Calculations on the (0001) surface of rhombohedral NdOF (6.5 Å thick film) with HSE yield a theoretical VBM–CBM gap of 5.1 eV.

Calculations on the (10-10) surface of CaNi2Ga [P63/mmc] (7.1 Å film) with r²SCAN yield an average nearest-neighbor distance ⟨dNN⟩ of 2.449 Å, a slab thickness d between the centres of the outermost atoms of 5.681 Å and a minimum nearest-neighbour distance of 2.325 Å.